{"formula": "Zr5AlSn2", "sg": "C2/c", "case": "neutral Zr interstitial, 32-atom cell", "xc": "r²SCAN", "largest atomic shift in the host crystal [Å]": 0.802}
{"formula": "Ba3SSe2", "sg": "C2/c", "case": "neutral Se interstitial, 36-atom cell", "xc": "r²SCAN", "largest atomic shift in the host crystal [Å]": 0.986}
{"formula": "CsTe2O6", "sg": "Fd-3m", "case": "neutral Cs interstitial, 36-atom cell", "xc": "r²SCAN", "largest atomic shift in the host crystal [Å]": 0.887}
{"formula": "α-SnF2", "sg": "C2/c", "case": "neutral H interstitial, 48-atom cell", "xc": "PBEsol", "largest atomic shift in the host crystal [Å]": 0.583}